Relaxed structures from a DFT study of TiSi2 (P6222); C40 structure, in shear on (0001) along [01-10]

They can include metastable forms, forms that only their symmetry keeps from distorting, and reference structures, such as a clean host or a free molecule. Many lattices were held, and may come from another functional.

The crystal (TiSi2), relaxed in r2SCAN with its shear strain held at 1.4% and its other strains free:
{"group": "C2", "cell": {"a": 8.152, "b": 4.707, "c": 6.559, "beta": 90.8}, "sites": [["Si", "4c", 0.0798, 0.2413, 0.8332], ["Si", "4c", 0.0818, 0.7567, 0.1666], ["Si", "4c", 0.1615, 0.002, 0.4998], ["Ti", "2b", 0, 0.5019, 0.5], ["Ti", "4c", 0.2491, 0.7491, 0.8333]]}

The crystal (TiSi2), relaxed in r2SCAN with its shear strain held at 3.5% and its other strains free:
{"group": "C2", "cell": {"a": 8.15, "b": 4.708, "c": 6.563, "beta": 92.0}, "sites": [["Si", "4c", 0.0783, 0.2398, 0.8331], ["Si", "4c", 0.0834, 0.7551, 0.1665], ["Si", "4c", 0.1617, 0.0051, 0.4996], ["Ti", "2b", 0, 0.5047, 0.5], ["Ti", "4c", 0.2476, 0.7476, 0.8332]]}

The crystal (TiSi2), relaxed in r2SCAN with its shear strain held at 7% and its other strains free:
{"group": "C2", "cell": {"a": 8.143, "b": 4.712, "c": 6.574, "beta": 94.0}, "sites": [["Si", "4c", 0.076, 0.2378, 0.8327], ["Si", "4c", 0.0861, 0.7523, 0.1665], ["Si", "4c", 0.1622, 0.0102, 0.4992], ["Ti", "2b", 0, 0.5092, 0.5], ["Ti", "4c", 0.2451, 0.7451, 0.8328]]}

The crystal (TiSi2), relaxed in r2SCAN with its shear strain held at 10.5% and its other strains free:
{"group": "C2", "cell": {"a": 8.134, "b": 4.72, "c": 6.588, "beta": 96.0}, "sites": [["Si", "4c", 0.0738, 0.2363, 0.8324], ["Si", "4c", 0.0892, 0.7492, 0.1666], ["Si", "4c", 0.1631, 0.0155, 0.4985], ["Ti", "2b", 0, 0.5135, 0.5], ["Ti", "4c", 0.2422, 0.7423, 0.832]]}

The crystal (TiSi2), relaxed in r2SCAN with its shear strain held at 14% and its other strains free:
{"group": "C2", "cell": {"a": 8.121, "b": 4.737, "c": 6.602, "beta": 98.0}, "sites": [["Si", "4c", 0.0714, 0.236, 0.8322], ["Si", "4c", 0.0928, 0.7451, 0.1666], ["Si", "4c", 0.1645, 0.0212, 0.4974], ["Ti", "2b", 0, 0.5176, 0.5], ["Ti", "4c", 0.2387, 0.7389, 0.8308]]}

The crystal (TiSi2), relaxed in r2SCAN with its shear strain held at 17.5% and its other strains free:
{"group": "C2", "cell": {"a": 8.115, "b": 4.755, "c": 6.614, "beta": 99.99}, "sites": [["Si", "4c", 0.0685, 0.2369, 0.8323], ["Si", "4c", 0.097, 0.7399, 0.1669], ["Si", "4c", 0.1661, 0.0272, 0.4957], ["Ti", "2b", 0, 0.5203, 0.5], ["Ti", "4c", 0.2348, 0.7358, 0.8293]]}

The crystal (TiSi2), relaxed in r2SCAN with its shear strain held at 21% and its other strains free:
{"group": "C2", "cell": {"a": 8.115, "b": 4.76, "c": 6.655, "beta": 101.94}, "sites": [["Si", "4c", 0.0651, 0.2388, 0.3342], ["Si", "4c", 0.1011, 0.7355, 0.6673], ["Si", "4c", 0.167, 0.0308, 0.9934], ["Ti", "2a", 0, 0.5213, 0], ["Ti", "4c", 0.231, 0.7342, 0.3283]]}

The crystal (TiSi2), relaxed in r2SCAN with its shear strain held at 28% and its other strains free:
{"group": "C2", "cell": {"a": 8.276, "b": 4.707, "c": 6.769, "beta": 105.74}, "sites": [["Si", "4c", 0.0541, 0.2413, 0.8402], ["Si", "4c", 0.1084, 0.7292, 0.1692], ["Si", "4c", 0.1707, 0.0342, 0.4857], ["Ti", "2b", 0, 0.5195, 0.5], ["Ti", "4c", 0.2205, 0.7355, 0.8326]]}

The crystal (TiSi2), relaxed in r2SCAN with its shear strain held at 26.25% and its other strains free:
{"group": "C2", "cell": {"a": 8.227, "b": 4.722, "c": 6.737, "beta": 104.81}, "sites": [["Si", "4c", 0.0568, 0.2413, 0.8393], ["Si", "4c", 0.107, 0.7305, 0.1688], ["Si", "4c", 0.1696, 0.033, 0.487], ["Ti", "2b", 0, 0.5197, 0.5], ["Ti", "4c", 0.2229, 0.7353, 0.8311]]}

The crystal (TiSi2), relaxed in r2SCAN with its shear strain held at 25.38% and its other strains free:
{"group": "C2", "cell": {"a": 8.185, "b": 4.736, "c": 6.725, "beta": 104.33}, "sites": [["Si", "4c", 0.0589, 0.2411, 0.8382], ["Si", "4c", 0.1062, 0.7314, 0.1684], ["Si", "4c", 0.1685, 0.0325, 0.4884], ["Ti", "2b", 0, 0.5202, 0.5], ["Ti", "4c", 0.2248, 0.7349, 0.8297]]}

The crystal (TiSi2), relaxed in r2SCAN with its shear strain held at 24.5% and its other strains free:
{"group": "C2", "cell": {"a": 8.156, "b": 4.746, "c": 6.712, "beta": 103.85}, "sites": [["Si", "4c", 0.0605, 0.2407, 0.3372], ["Si", "4c", 0.1052, 0.7322, 0.6681], ["Si", "4c", 0.1679, 0.0324, 0.99], ["Ti", "2a", 0, 0.5205, 0], ["Ti", "4c", 0.2263, 0.7345, 0.3289]]}

The crystal (TiSi2), relaxed in r2SCAN with its shear strain held at 23.5% and its other strains free:
{"group": "C2", "cell": {"a": 8.133, "b": 4.754, "c": 6.696, "beta": 103.31}, "sites": [["Si", "4c", 0.0622, 0.2402, 0.8362], ["Si", "4c", 0.1041, 0.733, 0.1678], ["Si", "4c", 0.1674, 0.0321, 0.4912], ["Ti", "2b", 0, 0.5208, 0.5], ["Ti", "4c", 0.2279, 0.7343, 0.8283]]}

The crystal (TiSi2), relaxed in PBEsol with its shear strain held at 1.4% and its other strains free:
{"group": "C2", "cell": {"a": 8.118, "b": 4.687, "c": 6.544, "beta": 90.8}, "sites": [["Si", "4c", 0.0803, 0.2431, 0.3332], ["Si", "4c", 0.0824, 0.7548, 0.6666], ["Si", "4c", 0.1628, 0.0021, 0.9998], ["Ti", "2a", 0, 0.502, 0], ["Ti", "4c", 0.249, 0.749, 0.3333]]}

The crystal (TiSi2), relaxed in PBEsol with its shear strain held at 3.5% and its other strains free:
{"group": "C2", "cell": {"a": 8.116, "b": 4.688, "c": 6.548, "beta": 92.0}, "sites": [["Si", "4c", 0.0787, 0.2415, 0.8332], ["Si", "4c", 0.0841, 0.7531, 0.1666], ["Si", "4c", 0.1629, 0.0054, 0.4997], ["Ti", "2b", 0, 0.5049, 0.5], ["Ti", "4c", 0.2475, 0.7475, 0.8332]]}

The crystal (TiSi2), relaxed in PBEsol with its shear strain held at 7% and its other strains free:
{"group": "C2", "cell": {"a": 8.11, "b": 4.693, "c": 6.558, "beta": 94.01}, "sites": [["Si", "4c", 0.0762, 0.2393, 0.833], ["Si", "4c", 0.0871, 0.7502, 0.1666], ["Si", "4c", 0.1633, 0.0109, 0.4994], ["Ti", "2b", 0, 0.5094, 0.5], ["Ti", "4c", 0.2449, 0.7448, 0.8328]]}

The crystal (TiSi2), relaxed in PBEsol with its shear strain held at 10.5% and its other strains free:
{"group": "C2", "cell": {"a": 8.105, "b": 4.702, "c": 6.571, "beta": 96.0}, "sites": [["Si", "4c", 0.0738, 0.2377, 0.8327], ["Si", "4c", 0.0902, 0.7471, 0.1666], ["Si", "4c", 0.1641, 0.0164, 0.4989], ["Ti", "2b", 0, 0.5137, 0.5], ["Ti", "4c", 0.2419, 0.742, 0.8319]]}

The crystal (TiSi2), relaxed in PBEsol with its shear strain held at 14% and its other strains free:
{"group": "C2", "cell": {"a": 8.094, "b": 4.718, "c": 6.584, "beta": 98.0}, "sites": [["Si", "4c", 0.0712, 0.2371, 0.3328], ["Si", "4c", 0.0938, 0.743, 0.6666], ["Si", "4c", 0.1654, 0.0224, 0.9979], ["Ti", "2a", 0, 0.5178, 0], ["Ti", "4c", 0.2383, 0.7385, 0.3306]]}

The crystal (TiSi2), relaxed in PBEsol with its shear strain held at 17.5% and its other strains free:
{"group": "C2", "cell": {"a": 8.091, "b": 4.736, "c": 6.599, "beta": 99.99}, "sites": [["Si", "4c", 0.0682, 0.2377, 0.8331], ["Si", "4c", 0.0979, 0.7383, 0.1668], ["Si", "4c", 0.1668, 0.0283, 0.4965], ["Ti", "2b", 0, 0.5205, 0.5], ["Ti", "4c", 0.2344, 0.7355, 0.829]]}

The crystal (TiSi2), relaxed in PBEsol with its shear strain held at 21% and its other strains free:
{"group": "C2", "cell": {"a": 8.093, "b": 4.74, "c": 6.641, "beta": 101.94}, "sites": [["Si", "4c", 0.0649, 0.239, 0.8348], ["Si", "4c", 0.1018, 0.7343, 0.1673], ["Si", "4c", 0.1677, 0.0322, 0.4945], ["Ti", "2b", 0, 0.5216, 0.5], ["Ti", "4c", 0.2305, 0.7338, 0.828]]}

The crystal (TiSi2), relaxed in PBEsol with its shear strain held at 28% and its other strains free:
{"group": "C2", "cell": {"a": 8.231, "b": 4.693, "c": 6.753, "beta": 105.74}, "sites": [["Si", "4c", 0.0552, 0.2406, 0.3396], ["Si", "4c", 0.1096, 0.7288, 0.6687], ["Si", "4c", 0.1698, 0.0355, 0.9871], ["Ti", "2a", 0, 0.5216, 0], ["Ti", "4c", 0.2203, 0.7343, 0.3315]]}

The crystal (TiSi2), relaxed in PBEsol with its shear strain held at 26.25% and its other strains free:
{"group": "C2", "cell": {"a": 8.181, "b": 4.71, "c": 6.725, "beta": 104.8}, "sites": [["Si", "4c", 0.058, 0.2404, 0.3385], ["Si", "4c", 0.1076, 0.7301, 0.6683], ["Si", "4c", 0.1692, 0.0348, 0.9893], ["Ti", "2a", 0, 0.5216, 0], ["Ti", "4c", 0.2232, 0.7339, 0.3299]]}

The crystal (TiSi2), relaxed in PBEsol with its shear strain held at 25.38% and its other strains free:
{"group": "C2", "cell": {"a": 8.145, "b": 4.722, "c": 6.714, "beta": 104.32}, "sites": [["Si", "4c", 0.0598, 0.2403, 0.8376], ["Si", "4c", 0.1066, 0.7309, 0.1679], ["Si", "4c", 0.1685, 0.0343, 0.4907], ["Ti", "2b", 0, 0.5216, 0.5], ["Ti", "4c", 0.2249, 0.7337, 0.8288]]}

The crystal (TiSi2), relaxed in PBEsol with its shear strain held at 24.5% and its other strains free:
{"group": "C2", "cell": {"a": 8.126, "b": 4.728, "c": 6.699, "beta": 103.85}, "sites": [["Si", "4c", 0.061, 0.2401, 0.337], ["Si", "4c", 0.1056, 0.7315, 0.6678], ["Si", "4c", 0.1682, 0.034, 0.9917], ["Ti", "2a", 0, 0.5217, 0], ["Ti", "4c", 0.2262, 0.7336, 0.3283]]}

The crystal (TiSi2), relaxed in RPBE with its shear strain held at 1.4% and its other strains free:
{"group": "C2", "cell": {"a": 8.237, "b": 4.756, "c": 6.627, "beta": 90.8}, "sites": [["Si", "4c", 0.08, 0.2419, 0.8332], ["Si", "4c", 0.0819, 0.7562, 0.1666], ["Si", "4c", 0.1619, 0.002, 0.4998], ["Ti", "2b", 0, 0.502, 0.5], ["Ti", "4c", 0.249, 0.749, 0.8333]]}

The crystal (TiSi2), relaxed in RPBE with its shear strain held at 3.5% and its other strains free:
{"group": "C2", "cell": {"a": 8.235, "b": 4.757, "c": 6.63, "beta": 92.0}, "sites": [["Si", "4c", 0.0784, 0.2404, 0.8331], ["Si", "4c", 0.0835, 0.7545, 0.1666], ["Si", "4c", 0.162, 0.0051, 0.4997], ["Ti", "2b", 0, 0.5047, 0.5], ["Ti", "4c", 0.2476, 0.7476, 0.8332]]}

The crystal (TiSi2), relaxed in RPBE with its shear strain held at 7% and its other strains free:
{"group": "C2", "cell": {"a": 8.23, "b": 4.762, "c": 6.642, "beta": 94.0}, "sites": [["Si", "4c", 0.0761, 0.2383, 0.8329], ["Si", "4c", 0.0863, 0.7518, 0.1666], ["Si", "4c", 0.1625, 0.0102, 0.4993], ["Ti", "2b", 0, 0.5091, 0.5], ["Ti", "4c", 0.2451, 0.7451, 0.8328]]}

The crystal (TiSi2), relaxed in RPBE with its shear strain held at 10.5% and its other strains free:
{"group": "C2", "cell": {"a": 8.225, "b": 4.77, "c": 6.658, "beta": 96.0}, "sites": [["Si", "4c", 0.0739, 0.2369, 0.3326], ["Si", "4c", 0.0892, 0.7488, 0.6666], ["Si", "4c", 0.1635, 0.0154, 0.9988], ["Ti", "2a", 0, 0.5134, 0], ["Ti", "4c", 0.2423, 0.7423, 0.3321]]}

The crystal (TiSi2), relaxed in RPBE with its shear strain held at 14% and its other strains free:
{"group": "C2", "cell": {"a": 8.216, "b": 4.786, "c": 6.674, "beta": 97.99}, "sites": [["Si", "4c", 0.0714, 0.2365, 0.3325], ["Si", "4c", 0.0927, 0.7448, 0.6668], ["Si", "4c", 0.1649, 0.0211, 0.9979], ["Ti", "2a", 0, 0.5173, 0], ["Ti", "4c", 0.2387, 0.7389, 0.3309]]}

The crystal (TiSi2), relaxed in RPBE with its shear strain held at 17.5% and its other strains free:
{"group": "C2", "cell": {"a": 8.215, "b": 4.804, "c": 6.69, "beta": 99.98}, "sites": [["Si", "4c", 0.0685, 0.2375, 0.8327], ["Si", "4c", 0.0967, 0.7399, 0.167], ["Si", "4c", 0.1665, 0.0268, 0.4964], ["Ti", "2b", 0, 0.5199, 0.5], ["Ti", "4c", 0.2349, 0.7358, 0.8296]]}

The crystal (TiSi2), relaxed in RPBE with its shear strain held at 21% and its other strains free:
{"group": "C2", "cell": {"a": 8.223, "b": 4.809, "c": 6.731, "beta": 101.93}, "sites": [["Si", "4c", 0.065, 0.2394, 0.8345], ["Si", "4c", 0.1007, 0.7353, 0.1674], ["Si", "4c", 0.1678, 0.0307, 0.494], ["Ti", "2b", 0, 0.5207, 0.5], ["Ti", "4c", 0.2311, 0.7342, 0.8287]]}

The crystal (TiSi2), relaxed in RPBE with its shear strain held at 28% and its other strains free:
{"group": "C2", "cell": {"a": 8.388, "b": 4.756, "c": 6.845, "beta": 105.73}, "sites": [["Si", "4c", 0.0539, 0.241, 0.8402], ["Si", "4c", 0.1079, 0.729, 0.1693], ["Si", "4c", 0.1716, 0.035, 0.4864], ["Ti", "2b", 0, 0.5192, 0.5], ["Ti", "4c", 0.2204, 0.7354, 0.8332]]}

The crystal (TiSi2), relaxed in RPBE with its shear strain held at 26.25% and its other strains free:
{"group": "C2", "cell": {"a": 8.342, "b": 4.771, "c": 6.814, "beta": 104.79}, "sites": [["Si", "4c", 0.0566, 0.2411, 0.8395], ["Si", "4c", 0.1065, 0.7304, 0.169], ["Si", "4c", 0.1706, 0.0336, 0.4877], ["Ti", "2b", 0, 0.5192, 0.5], ["Ti", "4c", 0.2228, 0.7353, 0.8317]]}

The crystal (TiSi2), relaxed in RPBE with its shear strain held at 25.38% and its other strains free:
{"group": "C2", "cell": {"a": 8.305, "b": 4.783, "c": 6.801, "beta": 104.32}, "sites": [["Si", "4c", 0.0585, 0.2412, 0.8386], ["Si", "4c", 0.1057, 0.7312, 0.1686], ["Si", "4c", 0.1696, 0.0329, 0.489], ["Ti", "2b", 0, 0.5195, 0.5], ["Ti", "4c", 0.2245, 0.735, 0.8305]]}

The crystal (TiSi2), relaxed in RPBE with its shear strain held at 23.28% and its other strains free:
{"group": "C2", "cell": {"a": 8.246, "b": 4.802, "c": 6.767, "beta": 103.18}, "sites": [["Si", "4c", 0.0621, 0.2405, 0.8365], ["Si", "4c", 0.1034, 0.7331, 0.1679], ["Si", "4c", 0.1684, 0.0321, 0.4919], ["Ti", "2b", 0, 0.5202, 0.5], ["Ti", "4c", 0.228, 0.7343, 0.8289]]}

The crystal (TiSi2), relaxed in RPBE with its shear strain held at 24.5% and its other strains free:
{"group": "C2", "cell": {"a": 8.275, "b": 4.793, "c": 6.787, "beta": 103.84}, "sites": [["Si", "4c", 0.0601, 0.241, 0.8376], ["Si", "4c", 0.1047, 0.7319, 0.1683], ["Si", "4c", 0.1691, 0.0326, 0.4905], ["Ti", "2b", 0, 0.5198, 0.5], ["Ti", "4c", 0.2261, 0.7345, 0.8296]]}

The crystal (TiSi2), relaxed in RPBE with its shear strain held at 23.99% and its other strains free:
{"group": "C2", "cell": {"a": 8.262, "b": 4.797, "c": 6.779, "beta": 103.56}, "sites": [["Si", "4c", 0.061, 0.2408, 0.8371], ["Si", "4c", 0.1041, 0.7324, 0.1681], ["Si", "4c", 0.1689, 0.0324, 0.4912], ["Ti", "2b", 0, 0.52, 0.5], ["Ti", "4c", 0.227, 0.7344, 0.8292]]}
